First-principles data

## free-standing (001) slab of polar orthorhombic (Pca21) HfO2 with 6 cation layers, P along c, 1 Cl⁻ added to the P+ surface and 1 H⁺ to the P− surface per 26 Å²
r²SCAN+rVV10 results
remark: not checked against measurements
average nearest-neighbour bond length in cation plane 1 starting from the polarisation's positive face: 2.097 Å
average nearest-neighbour bond length in cation plane 2 starting from the polarisation's positive face: 2.144 Å
average nearest-neighbour bond length in cation plane 3 starting from the polarisation's positive face: 2.132 Å
average nearest-neighbour bond length in cation plane 4 starting from the polarisation's positive face: 2.132 Å
average nearest-neighbour bond length in cation plane 5 starting from the polarisation's positive face: 2.132 Å
average nearest-neighbour bond length in cation plane 6 starting from the polarisation's positive face: 2.096 Å

## single-layer SnS with the SnS structure, biaxial strain ε = +4%, relaxation started from a polar configuration
HSE06 on r²SCAN+rVV10 geometries results
remark: not checked against measurements
calculated E_gap: 2.4 eV

## polar orthorhombic (Pca21) ZrO2 with Ge on 3.12% of the cation sites and uncompensated vacancies on 1.56% of the O sites, stress-free, one quasi-random Zr31GeO63 cell
r²SCAN+rVV10 results
remark: not checked against measurements
mean static relative permittivity at constant strain: 25.6
mean optical dielectric constant: 5.09
clamped static relative permittivity along a (long axis): 23.1
κ along b (static, fixed strain): 26.4
static relative permittivity εr along the polar c-axis at constant strain: 27.2

## the reaction N2H4* + Cl* → NH2NH* + HCl* on Ir(111)
r²SCAN+rVV10//rev-vdW-DF2 results
remark: the same calculation in rev-vdW-DF2 missed its lab check; a lower minimum lies just before the saddle
E_act vs. separately adsorbed reactants: 1.40 eV

## amorphous In-Ga-Zn oxide (In:Ga:Zn = 2:1:1), O atom (bonded to 3 In and 1 Zn; 3.47 Å from the defect) at interstitial H (charge +1; as a hydroxyl; nearest metals In at 2.6 Å, In at 2.8 Å, Ga at 2.8 Å, In at 2.9 Å and Ga at 3.1 Å)
r2SCAN meta-GGA results
remark: not checked against measurements; a learned potential made the glass; without the cell's charged background, about 0.2 eV higher per unit of positive charge; with the core hole its sign may differ
initial-state O 1s core-level binding energy shift relative to the O average in the defect-free film: 1.16 eV
initial-state O 1s core-level binding energy shift relative to the same atom in the defect-free structure: 0.13 eV

## an isolated pair of neutral Ar and Mn atoms, lowest electronic state found, classical scattering by the repulsive part of the potential, Mn striking Ar at rest, by laboratory energy
scalar-relativistic r²SCAN results
remark: not checked against measurements
nuclear stopping power per unit atomic number density at 238 eV: 372 eV Å²
nuclear stopping power per unit atomic number density at 713 eV: 641 eV Å²
nuclear stopping power per unit atomic number density at 2375 eV: 1100 eV Å²
nuclear stopping power per unit atomic number density at 7126 eV: 1530 eV Å²

## the gas-phase reaction Ni(EtCp)2 + NH3 → Ni(EtCp)(NH2) + EtCpH
transition-state theory on ωB97M(2)//PBE0-D3(BJ) results
remark: not checked against measurements; the barrier from the reactants' complex may be much higher
common logarithm of the pseudo-unimolecular rate constant in s⁻¹ at 200 °C with the co-reactant at 100 Pa: -15.5
common logarithm of the pseudo-unimolecular rate constant in s⁻¹ at 300 °C with the co-reactant at 100 Pa: -12.4
common logarithm of the pseudo-unimolecular rate constant in s⁻¹ at 400 °C with the co-reactant at 100 Pa: -10.2

## F-covered SiO2(0001) (α-quartz, 9.7 F/nm²), etch step (*O)SiF3 + CF2(g) → SiF3-CF2-*O (CF2 inserting into the Si-O back bond; once the site has reacted with 1 HF), simulation cell of 1.44 nm²
r²SCAN+rVV10 results
Si-C distance at the transition state (a bond that the reaction forms): 1.86 Å
O-C distance at the transition state (a bond that the reaction forms): 1.85 Å
silicon–oxygen separation in the transition state for the bond that breaks: 1.94 Å
lower-bound value of the transition structure's imaginary frequency: 218 cm-1

## adsorbate-free Ru(0001), N atom (in C8H20N2Si; bonded to H, C and Si, and to Ru of the surface) of reacted SiH2(NHtBu)2 (split into C8H21N2Si (on Ru) and H (on Ru)), 0.63 nm⁻² coverage
r²SCAN+rVV10 results
remark: other products may be lower
bond length d(N-H): 1.02 Å
bond length d(N-C): 1.51 Å
bond length d(N-Si): 1.82 Å
N–Ru(surf) bond length: 2.25 Å
z coordinate relative to the highest non-hydrogen atom of the slab without adsorbate: 2.3 Å

## precomplex for the vapor-phase addition of Al(CH3)3 to cyclic OSiH2OSiH2OSiH2OSiH2 forming Al(OSiH2OSiH2OSiH2OSiH2CH3)(CH3)2, singlet; second reactant: a molecular model of a siloxane ring of four Si; surface modeled: silica
r²SCAN-D4//ωB97X-D3(BJ) results
remark: not checked against measurements
H(298 K) − ΣH(free reactants, 298 K): -56.2 kJ/mol

## amorphous InGaZnO4 with 6.9 OH per nm², (dimethylamino)trimethylsilane adsorbed, 1.16 nm² cell
ωB97M-V//r²SCAN+rVV10 results
remark: not checked against measurements; one patch of a glass that a learned potential made; the slab has a lower form
energy change on adsorption of the intact molecule (negative if bound): -1.00 eV

## SiH4* on Si/Ti-terminated Ti5Si3(0001)
rev-vdW-DF2 results
remark: this method missed its lab check; the program warned about an electronic state
adsorption energy E_ads (negative = bound): -2.40 eV

## antipolar o-Hf0.5Zr0.5O2 (100) film (Pbca, freestanding, 12 cation layers thick), indices based on a 10.0 × 5.2 × 5.1 Å unit cell, layered Hf/Zr ordering, bare surfaces
r²SCAN+rVV10 results
remark: not checked against measurements
mean bond length of surface oxygen with 2 cation neighbours: 1.98 Å
Bader partial charge averaged over surface oxygen atoms bridging 2 cations: -1.23 e
mean bond length of surface oxygen with 4 cation neighbours: 2.22 Å
Bader partial charge averaged over surface oxygen atoms bridging 4 cations: -1.37 e

## wurtzite GaN (P63mc), Ge on Ga's site next to interstitial H, net spin 0 μB at charge +2 and 1 μB at charge +1, in a metastable form at charge +2
DD-r²SCAN results
remark: one charge is never the lowest (negative U); the pair isn't bound at some charges
double donor level (+2/+1) above Ev: 2.44 eV
double donor level (+2/+1) below Ec: 1.25 eV

## gas-phase dissociative ionization e⁻ + MoCl4(NEtMe) → MoCl3(NEtMe)⁺ + Cl + 2 e⁻
PBE0-D3(BJ)//ωB97X-D3(BJ) results
remark: not checked against measurements
thermochemical threshold at 0 K: 9.72 eV

## amorphous In-Ga-Zn-O (In:Ga:Zn = 3:1:1), O atom (bonded to 2 In and 1 Zn; 2.11 Å from the defect) at interstitial H (charge -1; as a hydroxyl; nearest metals In at 2.5 Å, Zn at 2.7 Å, In at 2.7 Å, In at 2.8 Å and In at 3.1 Å)
r2SCAN meta-GGA results
remark: not checked against measurements; a learned potential made the glass; it may ionize in a larger cell; metals trap two of the electrons, and in HSE06 such forms are almost never as stable as charge +1; includes a lasting rearrangement of the glass; without the cell's charged background, about 0.2 eV higher per unit of positive charge; with the core hole its sign may differ
initial-state O 1s core-level binding energy shift relative to the O average in the defect-free film: -0.28 eV
initial-state O 1s core-level binding energy shift relative to the same atom in the defect-free structure: 0.02 eV